Simulation summary

| Compound | Space group | Case | Method | Remark | Result | experimental value |
|---|---|---|---|---|---|---|
| fcc RuH | - | - | r²SCAN | - | average DOS within approximately ±0.2 eV of the Fermi level 0.556 states/eV per atom; average Fermi velocity 6.194 10⁵ m/s | - |
| AgPdYMg | #216 | (110) surface plane, 16.8 Å thin film | HSE | - | average DOS within approximately ±0.2 eV of the Fermi level 0.546 states/eV per atom | - |
| MnPdTe4 | - | (010) film, about 8 Å thick ({11-20} on the underlying hexagonal axes), with Fe for the outermost Mn | HSE | - | average DOS within approximately ±0.2 eV of the Fermi level 0.301 states/eV per atom; spin polarization ratio near the Fermi energy 46.58 %; largest single-site spin moment (m_max) 3.799 μ_B | - |
| Gd2BiO2 | I4/mmm | (100) surface, 5.8 Å film | r²SCAN | - | average DOS within approximately ±0.2 eV of the Fermi level 0.174 states/eV per atom; largest single-site spin moment (m_max) 6.922 μ_B | - |
| TaSn2S2Se4 | C2/m | - | rev-vdW-DF2 | - | average DOS within approximately ±0.2 eV of the Fermi level 0.244 states/eV per atom | - |
| Sn4CuCo | #123 | - | GGA-PBEsol | - | average DOS within approximately ±0.2 eV of the Fermi level 0.441 states/eV per atom; G_Hill 35.05 GPa; isotropic Young's modulus in the Voigt–Reuss–Hill (VRH) scheme 92.96 GPa; elastic modulus C11 132.6 GPa; elastic modulus C12 80.34 GPa; elastic modulus C13 58.63 GPa | - |
| CoFe7 | #187 | (11-20) surface plane, 3.6 Å thin film | HSE | doubtful: the cells may differ in a second way, such as a distortion that only some of them made, so their differences needn't come from the stated change | average DOS within approximately ±0.2 eV of the Fermi level 0.268 states/eV per atom; spin polarization ratio near the Fermi energy 6.27 %; largest single-site spin moment (m_max) 3.319 μ_B | - |
| FeZr2Si2 | #127 | (100) surface plane, 6.1 Å thin film | GGA-PBEsol | - | average DOS within approximately ±0.2 eV of the Fermi level 0.845 states/eV per atom | - |
| FeSi2 | - | film, in (110) orientation,, approx. thickness 8 Å, Cr instead of the outermost Fe | r²SCAN | - | average DOS within approximately ±0.2 eV of the Fermi level 0.606 states/eV per atom; spin polarization ratio near the Fermi energy -5.29 %; largest single-site spin moment (m_max) 3.087 μ_B | - |
| RhCo | P4mm | - | r²SCAN | - | average DOS within approximately ±0.2 eV of the Fermi level 1.073 states/eV per atom; spin polarization ratio near the Fermi energy -27.08 %; largest single-site spin moment (m_max) 2.121 μ_B | - |
| Al2Sr | #191 | (11-20) surface plane, 6.9 Å thin film | GGA-PBEsol | - | average DOS within approximately ±0.2 eV of the Fermi level 0.865 states/eV per atom | - |
| InPt2Y | #11 | (010) surface plane, 6.5 Å thin film | r²SCAN | doubtful | average DOS within approximately ±0.2 eV of the Fermi level 0.461 states/eV per atom | - |
| MgAuIn | F-43m | (110) surface, 6.8 Å film | TASK | - | average DOS within approximately ±0.2 eV of the Fermi level 0.490 states/eV per atom | - |
| NbRuO4 | #113 | (100) surface plane, 4.8 Å thin film | GGA-PBEsol | - | average DOS within approximately ±0.2 eV of the Fermi level 0.234 states/eV per atom | - |
| CuPd2Ta | #139 | - | GGA-PBEsol | - | average DOS within approximately ±0.2 eV of the Fermi level 0.504 states/eV per atom; average Fermi velocity 2.810 10⁵ m/s; G_Hill 80.90 GPa; isotropic Young's modulus in the Voigt–Reuss–Hill (VRH) scheme 216.8 GPa; elastic modulus C11 274.9 GPa; elastic modulus C12 218.0 GPa | - |
| Al8Au | #139 | (001) surface plane, 6.0 Å thin film | HSE03 | doubtful | average DOS within approximately ±0.2 eV of the Fermi level 0.289 states/eV per atom | - |
| SnAgLu | - | film, in (10-10) orientation,, approx. thickness 8 Å, Cu instead of the outermost Ag | GGA-PBEsol | - | average DOS within approximately ±0.2 eV of the Fermi level 0.593 states/eV per atom | - |
| GaRhLa | #194 | (11-20) surface plane, 6.5 Å thin film | r2SCAN+SOC | doubtful: the cell's symmetry or starting geometry may have kept it from a lower structure | average DOS within approximately ±0.2 eV of the Fermi level 0.865 states/eV per atom | - |
| Y2ScAu | Imm2 | (010) surface, 5.1 Å film | LDA | - | average DOS within approximately ±0.2 eV of the Fermi level 2.084 states/eV per atom | - |
| Ni4PtFeMn4 | #99 | (110) surface plane, 4.1 Å thin film | HSE | - | average DOS within approximately ±0.2 eV of the Fermi level 0.245 states/eV per atom; spin polarization ratio near the Fermi energy -11.24 %; largest single-site spin moment (m_max) 4.151 μ_B | - |
| Rh3Mn2Sb | #164 | (10-10) surface plane, 15.0 Å thin film | GGA-PBEsol | - | average DOS within approximately ±0.2 eV of the Fermi level 0.446 states/eV per atom; spin polarization ratio near the Fermi energy 34.41 %; largest single-site spin moment (m_max) 4.040 μ_B | - |
| Ta3GeSi5 | - | film, in (001) orientation,, thickness ≈ 13 Å, indexed as {0001} in the underlying hexagonal cell | WC | - | average DOS within approximately ±0.2 eV of the Fermi level 0.633 states/eV per atom | - |
| TmSb | #225 | - | HSEsol | - | average DOS within approximately ±0.2 eV of the Fermi level 1.311 states/eV per atom; spin polarization ratio near the Fermi energy -60.43 %; largest single-site spin moment (m_max) 1.347 μ_B | - |
| NiRh3 | #47 | (110) surface plane, 8.6 Å thin film | r²SCAN | - | average DOS within approximately ±0.2 eV of the Fermi level 1.715 states/eV per atom | - |
| BiZr8 | #139 | - | SOGGA | - | average DOS within approximately ±0.2 eV of the Fermi level 1.137 states/eV per atom | - |
| Ga2Nb2Ti | #127 | - | optB88-vdW | - | average DOS within approximately ±0.2 eV of the Fermi level 0.806 states/eV per atom | - |
| Ti2V2Mn | I4/mmm | (110) surface, 8.5 Å film | r²SCAN | - | average DOS within approximately ±0.2 eV of the Fermi level 1.378 states/eV per atom | - |
| NiCo | #187 | - | BEEF-vdW | - | average DOS within approximately ±0.2 eV of the Fermi level 1.109 states/eV per atom; average Fermi velocity 3.012 10⁵ m/s; spin polarization ratio near the Fermi energy -73.24 %; largest single-site spin moment (m_max) 1.725 μ_B | NiCo (Fm-3m): ordered moment = 1.8 μB (for Co, neutron diffraction) |
| AlIn2PAs2 | #164 | (10-10) surface plane, 10.0 Å thin film | GGA-PBEsol | - | average DOS within approximately ±0.2 eV of the Fermi level 0.325 states/eV per atom | - |
| AgIr2Mg6 | #164 | (0001) surface plane, 8.5 Å thin film | GGA-PBEsol | - | average DOS within approximately ±0.2 eV of the Fermi level 0.354 states/eV per atom | - |
| InPtTh | #189 | (10-10) surface plane, 13.0 Å thin film | N12 | - | average DOS within approximately ±0.2 eV of the Fermi level 0.728 states/eV per atom | - |
| Ge3Si2C | #156 | - | BEEF-vdW | - | average DOS within approximately ±0.2 eV of the Fermi level 0.078 states/eV per atom | - |